Simulation summary

compound  method  remark  enthalpy of reaction at 298 K [kJ/mol]
the gas-phase protolysis Ta(OH)2Cl3 + H2O → Ta(OH)3Cl2 + HCl  PW6B95-D3(BJ)//ωB97X-D3(BJ)  the same calculation in ωB97M-V missed its lab check on transition metals' reaction enthalpies  3.0